Computed values

When Ca8N2P2TeSe in No. 38 is calculated with r2SCAN+D4 (remark: doubtful: it includes the strain energy of another functional's geometry), the energy of mixing ΔE_mix (reference states: Ca4NPTe and Ca4NPSe, both in space group Cmcm) is 2.707 meV atom⁻¹.